First-principles data

## Cl transfer to the surface (MoOCl4* → MoOCl3* + Cl*) on the Si-terminated Mo3Si(110) slab with a preadsorbed H layer of 14.8 atoms nm⁻², supercell area of 1.35 nm²
optB88-vdW//rev-vdW-DF2 results
remark: the same calculation in rev-vdW-DF2 missed its lab check on clean surfaces' barriers; the layer rearranges into a higher form than its reference, and a lower one may exist; it may split as it lands; the saddle has no imaginary mode on a rigid slab
transition-state energy relative to the adsorbed reactant: 0.19 eV

## an O vacancy holding one H in amorphous In-Si oxide (In:Si = 5:1)
DFT-r2SCAN results
remark: a learned potential made the glass; not checked against measurements; the RPA puts such levels lower in energy; some of its traps are shallow in r2SCAN, and may ionise in a larger cell; leaves out sites that trap nothing; at some sites another trap is over 1 eV lower
standard deviation of the ε(+1/-1) transition level across defect sites: 0.35 eV
standard deviation over sites of the transition level ε(+1/-1), including any exothermic hop at each charge: 0.34 eV

## (101) surface of α-cristobalite SiO2 with 4.9 Q³ silanols/nm², band of the Si-O stretch of OH bonded to Si (mixed with the motion of the slab's own bonds; the higher in wavenumber of 2 such; one mode per cell) at the reacting site before the step Al-O-H* + HfCl4 → Al-O-HfCl3* + HCl (earlier: AlMe3 monomer binds at O-H and loses Me as CH4, then H2O replaces the grafted group's Me with OH, releasing CH4 (twice)), 1.6 nm² surface cell
DFT-PBEsol results
remark: not checked against measurements; rough, from few k-points
per-cell infrared absorption intensity summed over x and y in the surface plane: 66 km/mol

## amorphous indium gallium oxide with an atomic In:Ga ratio of 1:5, O atom (bonded to 1 In and 2 Ga; 3.18 Å from the defect) at an O vacancy with one H 3.0 Å away (charge -1; as H on metal; the missing O was bonded to 3 Ga; the metals nearest to the vacant site are Ga at 1.4 Å, Ga at 1.7 Å, Ga at 2.2 Å, Ga at 3.5 Å and Ga at 3.5 Å)
DFT-r2SCAN results
remark: such values missed their lab check; a learned potential made the glass; metals trap two of the electrons, and in HSE06 such forms are almost never as stable as charge +1; includes a lasting rearrangement of the glass; the sign means little, as η is near 1
C_Q(¹⁷O): 3.11 MHz
quadrupole asymmetry parameter η: 0.93

## Cd-substituted cubic BN (F-43m) ([Cd] = 5.3×10²¹ cm⁻³, 6.25% of B sites), periodic neutral impurities, r2SCAN lattice of the undoped host, spin-orbit coupling neglected
LAK on r²SCAN geometries results
remark: not checked against measurements; its carriers are neither clearly free nor bound
energy shift of the bottom of the conduction band on doping, with the cores of the host atoms lined up: 0.280 eV
CBM spectral weight: 86 %
Cd contribution to the conduction band minimum: 13 %
conduction band edge spin splitting (minority minus majority): 0.012 eV

## La- and W-codoped o-ZrO2 (Pca2₁), La at 12.5% and W at 6.25% of the cation sublattice, cell and ions relaxed to zero stress, single Zr26La4W2O64 SQS cell
DFT-PBEsol results
direction-averaged clamped-strain static permittivity: 31.1
static k value along the long a-axis at fixed strain: 24.6
strain-clamped static dielectric constant ε_bb: 35.4
low-frequency dielectric constant along [001], the polar axis, at constant strain: 33.4

## amorphous indium gallium oxide with an atomic In:Ga ratio of 2:1, O atom (bonded to 2 In and 2 Ga; to 1 In and 2 Ga without the defect; 3.45 Å from the defect) at interstitial H (charge +1; as a hydroxyl; nearest metals In at 2.6 Å, In at 2.8 Å, In at 2.8 Å, Ga at 3.3 Å and In at 3.6 Å)
LAK on r²SCAN geometries results
remark: such values missed their lab check; a learned potential made the glass
C_Q(¹⁷O): 3.03 MHz

## CuInP2Se6 monolayer isostructural with monolayer CuInP2S6, biaxial strain: +1%, relaxed, initial structure: polar, dipole: up
HSE06 on r²SCAN+rVV10 geometries results
remark: not checked against measurements
calculated VBM–CBM gap: 1.97 eV